When a neutral Ta-on-Nb antisite (site 2 of 5) in ordered Ta0.125Nb0.875P (Amm2, #38) (32-atom supercell, referenced to the pure elements) is calculated with hybrid DFT (HSE06) (remark: doubtful: it includes the strain energy of another functional's geometry), the E_f is 0.17 eV.

We ran vdW-DF2 on a neutral Ir vacancy in IrSn4 (C2/m, #12) (30-atom supercell, Ir-rich conditions) (remark: doubtful: it includes the strain energy of another functional's geometry) and found that its E_f is 0.82 eV.

We ran hybrid DFT (HSE06) on a neutral Y vacancy (20-fold site) in YCuAl2 (C2/m, #12) (36-atom supercell, referenced to the pure elements) (remark: doubtful: it includes the strain energy of another functional's geometry) and found that its E_f is 3.90 eV.

When the neutral O interstitial in Ba3As2P (P-62m, #189) (36-atom supercell, referenced to the pure elements) is calculated with SevenNet-l3i5+D3(BJ) (machine-learned potential), the E_f is -2.86 eV.

When a neutral vanadium vacancy in VWCr2 (P4/mmm, #123) (32-atom supercell, referenced to the pure elements) is calculated with r2SCAN-L (remark: doubtful: it includes the strain energy of another functional's geometry), the E_f is 4.50 eV.

We ran rev-vdW-DF2 on a neutral As vacancy (site 1 of 2) in Y4As3Te (P63/mmc) (48-atom cell, from the pure elements) (remark: doubtful: it includes the strain energy of another functional's geometry) and found that its E_f is 3.83 eV.

When a neutral He interstitial in KAgZrF6 (P312) (27-atom cell, from the pure elements) is calculated with DFT (LDA) (remark: doubtful: it includes the strain energy of another functional's geometry), the E_f is -0.02 eV.

We ran DFT-PBEsol on a neutral Te vacancy (site 5 of 9) in ordered ZnS0.1Te0.9 (P1, #1) (40-atom supercell, referenced to the pure elements) and found that its E_f is 2.88 eV.

When a neutral Ru-on-W antisite in RuWO5 (Pmma, #51) (28-atom supercell, referenced to the pure elements) is calculated with DFT-PBEsol, the E_f is 5.31 eV.

We ran DFT (r2SCAN) on a neutral Sn-on-Se antisite (next to 1 Ca and 5 Sn) in CaSn3Se4 (Cmmm) (32-atom cell, from the pure elements) and found that its E_f is 2.50 eV.

When a neutral Au vacancy in Mg2RhAu (Fm-3m) (32-atom cell, from the pure elements) is calculated with hybrid DFT (HSE06) (remark: doubtful: it includes the strain energy of another functional's geometry), the E_f is 1.37 eV.

We ran MACE-MPA-0 (machine-learned potential) on a neutral Zn vacancy (site 2 of 8) in Zn2SeTe (R3m) (48-atom cell, from the pure elements) and found that its E_f is 2.15 eV.